Calculated properties

Within PET-OMAD-S (machine-learned potential), KIrO2 (space group P63/mmc) is found to have a volume of 12.7 Å³/atom. Within PBEsol, Al6 As5 Sb1 (space group C222) is found to have a volume of 23.9 Å³/atom. Within r2SCAN, Cu5In (space group P2/m) is found to have a volume of 13.0 Å³/atom. Within LAK, ordered Cs0.6Li0.4Cl (space group Imm2) (in the Cs3Li2Br5 lattice) is found to have a computed minimum vertical band gap of 5.118 eV. Within r2SCAN+D4, H2 N1 Na1 (space group Pmmn) is found to have a computed bandgap energy of 2.69 eV. Co1 Ni2 Pd1 (space group R3m) was studied in PET-OMat-S (machine-learned potential), where its C44 equals 66.12 GPa, its ν_VRH equals 0.313, its isotropic aggregate VP equals 5.517 km s⁻¹, its aggregate shear-wave velocity VS equals 2.876 km s⁻¹ and its Debye temperature (elastic) equals 417.4 K. AlTaGe (space group P4/nmm) was studied in HSE06 (remark: doubtful: it includes the strain energy of another functional's geometry), where its ΔHf equals -0.25 eV/atom. Within SevenNet-l3i5 (machine-learned potential), Au1 Ni1 Y1 Zn1 (space group R3m) ((0001) biaxial strain, ε = +2.25%) is found to have a volume of 18.9 Å³/atom. Within sX-LDA, Mg2Si (space group Fm-3m) (+2% biaxial strain in the (111) plane, other dimensions held) is found to have a computed bandgap energy of 0.18 eV. Experimentally, unstrained Mg2Si (antifluorite, Fm-3m) has a band gap of 0.77 eV (0 K, indirect). Fe5 Mn3 (space group R32) was studied in MS-B86bl (remark: doubtful: it relaxed to a cell whose proportions differ from the given one's by over 8%), where its volume equals 11.3 Å³/atom. Within r2SCAN, Hg2 Se3 Zn1 (space group Imm2) (remark: doubtful: two programs disagree under PBEsol) is found to have a b-axis length of 12.72 Å and a unit-cell parameter c of 6.046 Å. Within r2SCAN+D3(BJ), F2 H1 Na3 (space group Immm) (remark: doubtful: it includes the strain energy of another functional's geometry) is found to have a ΔHf of -2.09 eV/atom.